CdF4Zn (Cmmm, no. 65), -3% strain applied along the [100] axis / DFT (PBEsol) / cell length a: 6.757 Å / unit-cell parameter b: 6.990 Å / cell parameter along the c axis: 3.377 Å / mass density: 5.285 g/cm^3 / mean nearest-neighbour distance: 2.049 Å / minimum first-shell coordination distance d_min of F: 1.953 Å